## interstitial fluorine in amorphous InGaZnO4, E_F at the CBM, referenced to ½F2
r²SCAN results
remark: a learned potential made the glass; not checked against measurements
standard deviation over sites of the formation energy (charge -1): 0.20 eV

## doubly H-occupied O vacancy in amorphous indium zinc oxide (In/Zn = 2/1), Fermi level at E_c, μ referenced to ½E[O2] and ½E[H2]
HSE06 results
remark: a learned potential made the glass; not checked against measurements
standard deviation over sites of the formation energy (charge +2): 0.34 eV
standard deviation over sites of the formation energy (charge 0): 0.30 eV

## O vacancy in amorphous In–Zn–O with a cation ratio In:Zn of 1:1, E_F at the CBM, referenced to ½O2
r²SCAN results
remark: a learned potential made the glass; not checked against measurements
standard deviation over sites of the formation energy (charge +2): 0.59 eV

## N on O's site in amorphous In-Ga oxide (In:Ga = 1:2), Fermi level at the conduction band minimum, against ½N2 and ½O2
HSE06 (relaxed in HSE06) results
remark: a learned potential made the glass; not checked against measurements, and a related check on crystals missed
standard deviation over sites of the formation energy (charge +1): 0.45 eV
standard deviation over sites of the formation energy (charge 0): 0.33 eV
standard deviation over sites of the formation energy (charge -1): 0.42 eV